Computed values

Within GGA-PBEsol, Ta3Mo4 (R3m) is found to have a bulk resistivity at room temperature of 5.8 micro-ohm cm.
BaSrMgMoO6 (F-43m) (at 5 GPa) was studied in HSE, where its theoretical VBM–CBM gap equals 3.48 eV.